Computed values

HfNiSi$_{4}$ (hafnium nickel silicide) [R$\bar{3}$m, rhombohedral]; PET-OMat-S (machine-learned potential); volume per atom 15.7 A^3/atom